Relaxed structures from a DFT study of these cases, among others:
- the reaction NH2(surface) + HBr(g) → Br(surface) + NH3(g) on GaN(10-10), with one NH2 on each top Ga and one H on each top N, after replacing 1.0 NH2 per nm² by Br
- the reaction NH2(surface) + 1/2 Br2(g) → Br(surface) + 1/2 N2(g) + H2(g) on GaN(10-10), with one NH2 on each top Ga and one H on each top N, after replacing 1.0 NH2 per nm² by Br
- the reaction NH2(surface) + HBr(g) → Br(surface) + NH3(g) on GaN(10-10), with one NH2 on each top Ga and one H on each top N, after replacing 2.0 NH2 per nm² by Br
- the reaction NH2(surface) + 1/2 Br2(g) → Br(surface) + 1/2 N2(g) + H2(g) on GaN(10-10), with one NH2 on each top Ga and one H on each top N, after replacing 2.0 NH2 per nm² by Br
- the reaction NH2(surface) + HBr(g) → Br(surface) + NH3(g) on GaN(10-10), with one NH2 on each top Ga and one H on each top N, after replacing 4.1 NH2 per nm² by Br
- the reaction NH2(surface) + 1/2 Br2(g) → Br(surface) + 1/2 N2(g) + H2(g) on GaN(10-10), with one NH2 on each top Ga and one H on each top N, after replacing 4.1 NH2 per nm² by Br
- the removal of one surface atom as GaBr3(g) on GaN(10-10), with one NH2 on each top Ga and one H on each top N, after replacing 4.1 NH2 per nm² by Br
- the reaction NH2(surface) + HBr(g) → Br(surface) + NH3(g) on GaN(10-10), with one NH2 on each top Ga and one H on each top N, after replacing 6.1 NH2 per nm² by Br

They can include metastable forms and reference structures, such as a clean host or a free molecule. Learned potentials proposed many of the starting structures, and made any amorphous part.

The surface at one coverage (BrGa48H34N59), relaxed in r2SCAN+rVV10 with the first 72 atoms held:
142
Lattice="10.8451 0 0 -4.9375 9.0948 0 0 0 34" pbc="T T F"
H 2.153 0.94 2
H 4.947 2.454 2.001
H 7.739 3.969 2
H -0.313 5.485 2.001
H 2.476 7.003 2
H 5.271 8.517 2.001
H 4.32 0.944 2.148
H 7.113 2.458 2.148
H -0.94 3.975 2.149
H 1.854 5.49 2.149
H 4.644 7.007 2.148
H -3.407 8.523 2.148
N 1.445 0.383 2.471
N 4.237 1.899 2.471
N 7.03 3.414 2.471
N -1.023 4.93 2.472
N 1.769 6.446 2.472
N 4.561 7.962 2.471
H 8.385 1.216 3.479
H 0.332 2.733 3.479
H 3.125 4.248 3.479
H 5.918 5.764 3.479
H -2.135 7.279 3.479
H 0.656 8.796 3.479
Ga 1.394 0.711 4.309
Ga 4.186 2.227 4.309
Ga 6.979 3.743 4.309
Ga -1.074 5.258 4.31
Ga 1.718 6.775 4.31
Ga 4.51 8.29 4.309
N 8.537 0.934 4.448
N 0.484 2.45 4.448
N 3.276 3.966 4.448
N 6.068 5.481 4.448
N -1.985 6.997 4.448
N 0.807 8.513 4.448
Ga 6.809 0.778 5.312
N 3.084 0.95 5.274
Ga -1.244 2.294 5.312
N 5.876 2.466 5.274
Ga 1.548 3.81 5.312
N 8.668 3.982 5.274
Ga 4.341 5.326 5.312
N 0.615 5.498 5.275
Ga -3.712 6.841 5.312
N 3.407 7.013 5.274
Ga -0.92 8.357 5.312
N 6.199 8.529 5.274
N 7.122 0.198 7.128
Ga 2.79 1.514 7.105
N -0.93 1.714 7.127
Ga 5.582 3.03 7.106
N 1.862 3.23 7.127
Ga 8.374 4.546 7.106
N 4.654 4.745 7.127
Ga 0.321 6.062 7.106
N -3.399 6.261 7.127
Ga 3.113 7.577 7.106
N -0.607 7.777 7.128
Ga 5.905 9.093 7.105
Ga 5.421 0.001 8.048
N 1.697 0.198 8.031
Ga 8.213 1.517 8.047
N 4.489 1.714 8.031
Ga 0.16 3.033 8.048
N 7.282 3.229 8.032
Ga 2.952 4.549 8.048
N -0.771 4.745 8.032
Ga 5.745 6.064 8.048
N 2.021 6.261 8.031
Ga -2.309 7.58 8.048
N 4.813 7.777 8.031
Ga 1.395 0.759 9.863
N 8.517 0.955 9.875
Ga 4.186 2.273 9.864
N 0.462 2.471 9.874
Ga 6.979 3.791 9.864
N 3.255 3.986 9.879
Ga -1.072 5.307 9.866
N 6.048 5.505 9.884
Ga 1.717 6.822 9.864
N -2.005 7.018 9.88
Ga 4.51 8.337 9.865
N 0.788 8.535 9.874
Ga 6.817 0.757 10.798
N 3.094 0.954 10.78
Ga 9.608 2.273 10.797
N 5.889 2.474 10.783
Ga 1.552 3.787 10.802
N -2.166 3.991 10.789
Ga 4.342 5.301 10.8
N 0.628 5.504 10.787
Ga -3.699 6.822 10.803
N 3.419 7.017 10.787
Ga -0.909 8.338 10.802
N -4.632 8.532 10.787
Ga -0.005 0.028 12.603
N 7.114 0.192 12.619
Ga 2.786 1.535 12.602
N 9.903 1.713 12.62
Ga 5.574 3.037 12.607
N 1.844 3.223 12.622
Ga -2.469 4.557 12.613
N 4.645 4.74 12.641
Ga 0.321 6.08 12.611
Ga 3.093 7.592 12.606
N -0.606 7.775 12.623
N -3.398 6.259 12.653
N 1.716 0.176 13.481
N 4.512 1.679 13.471
N 7.304 3.197 13.478
N -0.751 4.725 13.488
Ga 5.737 6.056 13.524
N 2.048 6.223 13.494
N 4.826 7.761 13.475
Ga 8.224 1.465 13.586
Ga 0.162 2.992 13.593
Ga 2.955 4.484 13.616
Ga -2.28 7.557 13.606
Ga 0.495 9.061 13.596
H 1.542 0.542 14.423
H 4.285 2.089 14.393
H 7.117 3.508 14.435
H -0.921 5.094 14.429
H 1.879 6.595 14.435
H 4.665 8.106 14.428
N 8.54 0.83 15.326
N 0.43 2.339 15.335
N 3.236 3.652 15.264
N 0.874 8.422 15.327
N -1.861 6.991 15.352
H 7.84 0.137 15.587
H -0.266 1.632 15.566
H 2.425 3.139 15.596
H 0.205 7.705 15.598
H -2.62 6.445 15.748
Br 5.963 5.486 15.823
H 5.769 0.042 16.046
H 8.525 1.544 16.047
H 3.625 4.205 16.015
H -1.756 7.781 15.982
H 0.39 3.036 16.07

The surface at one coverage (Br2Ga48H32N58), relaxed in r2SCAN+rVV10 with the first 72 atoms held:
140
Lattice="10.8451 0 0 -4.9375 9.0948 0 0 0 34" pbc="T T F"
H 2.153 0.94 2
H 4.947 2.454 2.001
H 7.739 3.969 2
H -0.313 5.485 2.001
H 2.476 7.003 2
H 5.271 8.517 2.001
H 4.32 0.944 2.148
H 7.113 2.458 2.148
H -0.94 3.975 2.149
H 1.854 5.49 2.149
H 4.644 7.007 2.148
H -3.407 8.523 2.148
N 1.445 0.383 2.471
N 4.237 1.899 2.471
N 7.03 3.414 2.471
N -1.023 4.93 2.472
N 1.769 6.446 2.472
N 4.561 7.962 2.471
H 8.385 1.216 3.479
H 0.332 2.733 3.479
H 3.125 4.248 3.479
H 5.918 5.764 3.479
H -2.135 7.279 3.479
H 0.656 8.796 3.479
Ga 1.394 0.711 4.309
Ga 4.186 2.227 4.309
Ga 6.979 3.743 4.309
Ga -1.074 5.258 4.31
Ga 1.718 6.775 4.31
Ga 4.51 8.29 4.309
N 8.537 0.934 4.448
N 0.484 2.45 4.448
N 3.276 3.966 4.448
N 6.068 5.481 4.448
N -1.985 6.997 4.448
N 0.807 8.513 4.448
Ga 6.809 0.778 5.312
N 3.084 0.95 5.274
Ga -1.244 2.294 5.312
N 5.876 2.466 5.274
Ga 1.548 3.81 5.312
N 8.668 3.982 5.274
Ga 4.341 5.326 5.312
N 0.615 5.498 5.275
Ga -3.712 6.841 5.312
N 3.407 7.013 5.274
Ga -0.92 8.357 5.312
N 6.199 8.529 5.274
N 7.122 0.198 7.128
Ga 2.79 1.514 7.105
N -0.93 1.714 7.127
Ga 5.582 3.03 7.106
N 1.862 3.23 7.127
Ga 8.374 4.546 7.106
N 4.654 4.745 7.127
Ga 0.321 6.062 7.106
N -3.399 6.261 7.127
Ga 3.113 7.577 7.106
N -0.607 7.777 7.128
Ga 5.905 9.093 7.105
Ga 5.421 0.001 8.048
N 1.697 0.198 8.031
Ga 8.213 1.517 8.047
N 4.489 1.714 8.031
Ga 0.16 3.033 8.048
N 7.282 3.229 8.032
Ga 2.952 4.549 8.048
N -0.771 4.745 8.032
Ga 5.745 6.064 8.048
N 2.021 6.261 8.031
Ga -2.309 7.58 8.048
N 4.813 7.777 8.031
Ga 1.394 0.756 9.866
N 8.515 0.957 9.883
Ga 4.184 2.275 9.863
N 0.466 2.471 9.883
Ga 6.98 3.788 9.866
N 3.257 3.991 9.88
Ga -1.075 5.306 9.862
N 6.051 5.502 9.877
Ga 1.716 6.82 9.867
N -2.004 7.02 9.871
Ga 4.509 8.338 9.864
N 0.789 8.534 9.879
Ga 6.814 0.755 10.802
N 3.094 0.959 10.783
Ga -1.233 2.273 10.804
N 5.884 2.469 10.785
Ga 1.556 3.79 10.802
N -2.162 3.985 10.781
Ga 4.355 5.309 10.797
N 0.624 5.5 10.787
Ga -3.701 6.823 10.799
N 3.418 7.02 10.791
Ga -0.916 8.336 10.797
N 6.205 8.534 10.784
Ga 10.842 0.001 12.614
N 7.124 0.194 12.647
Ga 2.779 1.521 12.61
N 9.915 1.706 12.642
Ga 5.571 3.046 12.606
N 1.868 3.233 12.64
Ga -2.473 4.572 12.602
N 4.657 4.751 12.634
Ga 0.297 6.078 12.607
N -3.387 6.269 12.613
Ga 3.118 7.594 12.614
N -0.612 7.777 12.614
N 1.713 0.163 13.474
Ga 8.213 1.521 13.533
N 4.504 1.682 13.481
N 7.296 3.206 13.458
Ga 2.961 4.554 13.526
N -0.752 4.706 13.493
N 2.024 6.247 13.472
N 4.838 7.728 13.495
Ga 0.189 2.986 13.627
Ga 5.803 6.013 13.614
Ga -2.286 7.555 13.598
Ga 0.492 9.046 13.601
H 1.495 0.582 14.395
H 4.341 2.002 14.439
H 7.08 3.605 14.39
H -0.973 5.041 14.437
H 1.817 6.561 14.426
H 4.672 8.052 14.451
N 6.343 5.309 15.248
N 0.643 2.239 15.275
N -1.948 6.93 15.335
N 0.718 8.37 15.337
H 7.221 5.7 15.58
H -0.97 7.052 15.584
H 1.592 8.687 15.745
Br 8.487 0.988 15.832
H 1.283 2.809 15.815
Br 3.309 4.161 15.833
H -0.152 2.022 15.864
H 5.672 5.261 16.001
H 0 8.71 15.97
H -2.488 7.394 16.059

The surface at one coverage (Br4Ga48H28N56), relaxed in r2SCAN+rVV10 with the first 72 atoms held:
136
Lattice="10.8451 0 0 -4.9375 9.0948 0 0 0 34" pbc="T T F"
H 2.153 0.94 2
H 4.947 2.454 2.001
H 7.739 3.969 2
H -0.313 5.485 2.001
H 2.476 7.003 2
H 5.271 8.517 2.001
H 4.32 0.944 2.148
H 7.113 2.458 2.148
H -0.94 3.975 2.149
H 1.854 5.49 2.149
H 4.644 7.007 2.148
H -3.407 8.523 2.148
N 1.445 0.383 2.471
N 4.237 1.899 2.471
N 7.03 3.414 2.471
N -1.023 4.93 2.472
N 1.769 6.446 2.472
N 4.561 7.962 2.471
H 8.385 1.216 3.479
H 0.332 2.733 3.479
H 3.125 4.248 3.479
H 5.918 5.764 3.479
H -2.135 7.279 3.479
H 0.656 8.796 3.479
Ga 1.394 0.711 4.309
Ga 4.186 2.227 4.309
Ga 6.979 3.743 4.309
Ga -1.074 5.258 4.31
Ga 1.718 6.775 4.31
Ga 4.51 8.29 4.309
N 8.537 0.934 4.448
N 0.484 2.45 4.448
N 3.276 3.966 4.448
N 6.068 5.481 4.448
N -1.985 6.997 4.448
N 0.807 8.513 4.448
Ga 6.809 0.778 5.312
N 3.084 0.95 5.274
Ga -1.244 2.294 5.312
N 5.876 2.466 5.274
Ga 1.548 3.81 5.312
N 8.668 3.982 5.274
Ga 4.341 5.326 5.312
N 0.615 5.498 5.275
Ga -3.712 6.841 5.312
N 3.407 7.013 5.274
Ga -0.92 8.357 5.312
N 6.199 8.529 5.274
N 7.122 0.198 7.128
Ga 2.79 1.514 7.105
N -0.93 1.714 7.127
Ga 5.582 3.03 7.106
N 1.862 3.23 7.127
Ga 8.374 4.546 7.106
N 4.654 4.745 7.127
Ga 0.321 6.062 7.106
N -3.399 6.261 7.127
Ga 3.113 7.577 7.106
N -0.607 7.777 7.128
Ga 5.905 9.093 7.105
Ga 5.421 0.001 8.048
N 1.697 0.198 8.031
Ga 8.213 1.517 8.047
N 4.489 1.714 8.031
Ga 0.16 3.033 8.048
N 7.282 3.229 8.032
Ga 2.952 4.549 8.048
N -0.771 4.745 8.032
Ga 5.745 6.064 8.048
N 2.021 6.261 8.031
Ga -2.309 7.58 8.048
N 4.813 7.777 8.031
Ga 1.398 0.75 9.871
N 8.514 0.954 9.881
Ga 4.182 2.271 9.866
N 0.467 2.467 9.88
Ga 6.983 3.791 9.866
N 3.26 3.989 9.881
Ga -1.071 5.298 9.871
N 6.046 5.501 9.881
Ga 1.713 6.818 9.866
N -2.002 7.015 9.88
Ga 4.515 8.339 9.866
N 0.791 8.537 9.881
Ga 6.815 0.762 10.787
N 3.102 0.959 10.782
Ga -1.236 2.276 10.793
N 5.885 2.474 10.789
Ga 1.555 3.791 10.793
N 8.672 3.983 10.782
Ga 4.346 5.31 10.787
N 0.633 5.506 10.782
Ga -3.705 6.824 10.793
N 3.417 7.021 10.789
Ga -0.914 8.339 10.793
N 6.203 8.53 10.782
Ga 0.06 0.023 12.639
N 7.12 0.201 12.649
Ga 2.737 1.477 12.64
N 9.915 1.701 12.627
Ga 5.574 3.049 12.603
N 1.87 3.221 12.627
Ga -2.409 4.571 12.64
N 4.651 4.748 12.649
Ga 0.269 6.024 12.64
N 7.447 6.249 12.627
Ga 3.105 7.596 12.603
N -0.599 7.769 12.627
N 1.709 0.179 13.534
Ga 8.229 1.52 13.523
N 4.501 1.697 13.47
Ga 0.131 3.085 13.511
N 7.291 3.211 13.469
Ga 2.94 4.537 13.523
N -0.76 4.726 13.534
Ga 5.761 6.067 13.523
N 2.033 6.244 13.469
Ga -2.338 7.633 13.511
N 4.823 7.759 13.469
Ga 0.472 9.084 13.523
H 4.342 1.98 14.439
H 7.14 3.499 14.439
H 1.874 6.528 14.439
H 4.671 8.047 14.439
H 1.075 1.342 14.947
H -1.393 5.893 14.952
N 0.601 2.222 15.238
N -1.87 6.772 15.239
Br 8.55 1.074 15.83
H -0.224 1.986 15.789
H 1.255 2.783 15.783
Br 3.143 4.025 15.83
Br 6.081 5.619 15.83
H -2.695 6.534 15.788
H -1.218 7.334 15.786
Br 0.676 8.57 15.83

The surface at one coverage (Br6Ga48H24N54), relaxed in r2SCAN+rVV10 with the first 72 atoms held:
132
Lattice="10.8451 0 0 -4.9375 9.0948 0 0 0 34" pbc="T T F"
H 2.153 0.94 2
H 4.947 2.454 2.001
H 7.739 3.969 2
H -0.313 5.485 2.001
H 2.476 7.003 2
H 5.271 8.517 2.001
H 4.32 0.944 2.148
H 7.113 2.458 2.148
H -0.94 3.975 2.149
H 1.854 5.49 2.149
H 4.644 7.007 2.148
H -3.407 8.523 2.148
N 1.445 0.383 2.471
N 4.237 1.899 2.471
N 7.03 3.414 2.471
N -1.023 4.93 2.472
N 1.769 6.446 2.472
N 4.561 7.962 2.471
H 8.385 1.216 3.479
H 0.332 2.733 3.479
H 3.125 4.248 3.479
H 5.918 5.764 3.479
H -2.135 7.279 3.479
H 0.656 8.796 3.479
Ga 1.394 0.711 4.309
Ga 4.186 2.227 4.309
Ga 6.979 3.743 4.309
Ga -1.074 5.258 4.31
Ga 1.718 6.775 4.31
Ga 4.51 8.29 4.309
N 8.537 0.934 4.448
N 0.484 2.45 4.448
N 3.276 3.966 4.448
N 6.068 5.481 4.448
N -1.985 6.997 4.448
N 0.807 8.513 4.448
Ga 6.809 0.778 5.312
N 3.084 0.95 5.274
Ga -1.244 2.294 5.312
N 5.876 2.466 5.274
Ga 1.548 3.81 5.312
N 8.668 3.982 5.274
Ga 4.341 5.326 5.312
N 0.615 5.498 5.275
Ga -3.712 6.841 5.312
N 3.407 7.013 5.274
Ga -0.92 8.357 5.312
N 6.199 8.529 5.274
N 7.122 0.198 7.128
Ga 2.79 1.514 7.105
N -0.93 1.714 7.127
Ga 5.582 3.03 7.106
N 1.862 3.23 7.127
Ga 8.374 4.546 7.106
N 4.654 4.745 7.127
Ga 0.321 6.062 7.106
N -3.399 6.261 7.127
Ga 3.113 7.577 7.106
N -0.607 7.777 7.128
Ga 5.905 9.093 7.105
Ga 5.421 0.001 8.048
N 1.697 0.198 8.031
Ga 8.213 1.517 8.047
N 4.489 1.714 8.031
Ga 0.16 3.033 8.048
N 7.282 3.229 8.032
Ga 2.952 4.549 8.048
N -0.771 4.745 8.032
Ga 5.745 6.064 8.048
N 2.021 6.261 8.031
Ga -2.309 7.58 8.048
N 4.813 7.777 8.031
Ga 1.393 0.761 9.856
N 8.519 0.953 9.883
Ga 4.188 2.271 9.869
N 0.463 2.475 9.881
Ga 6.977 3.792 9.856
N 3.258 3.985 9.883
Ga -1.073 5.302 9.869
N 6.047 5.507 9.881
Ga 1.716 6.824 9.856
N -2.003 7.016 9.883
Ga 4.511 8.334 9.869
N 0.786 8.539 9.881
Ga 6.817 0.76 10.802
N 3.085 0.951 10.78
Ga 9.608 2.275 10.802
N 5.896 2.477 10.78
Ga 1.556 3.792 10.802
N 8.669 3.982 10.78
Ga 4.347 5.307 10.802
N 0.635 5.509 10.78
Ga -3.704 6.823 10.802
N 3.408 7.014 10.78
Ga -0.914 8.338 10.802
N -4.626 8.54 10.78
Ga 0.005 0.02 12.604
N 7.116 0.191 12.64
Ga 2.77 1.521 12.604
N -0.923 1.714 12.64
Ga 5.589 3.052 12.604
N 1.855 3.223 12.64
Ga 8.354 4.553 12.604
N 4.661 4.746 12.64
Ga 0.328 6.083 12.604
N 7.439 6.254 12.64
Ga 3.093 7.585 12.604
N -0.6 7.777 12.64
N 4.502 1.692 13.384
N -0.759 4.724 13.383
N 4.826 7.756 13.383
N 1.724 0.152 13.516
N 7.308 3.183 13.516
N 2.047 6.215 13.516
Ga 5.418 0.005 13.568
Ga 8.243 1.462 13.605
Ga 0.157 3.037 13.568
Ga 2.982 4.493 13.605
Ga 5.741 6.069 13.568
Ga -2.279 7.525 13.605
H 4.345 1.981 14.356
H -0.915 5.013 14.356
H 4.669 8.044 14.356
H 1.552 0.467 14.476
H 7.136 3.499 14.476
H 1.875 6.531 14.476
Br 8.705 0.615 15.717
Br 3.444 3.644 15.717
Br -1.819 6.677 15.717
Br 0.218 2.927 15.869
Br 5.801 5.956 15.869
Br 0.544 8.985 15.868
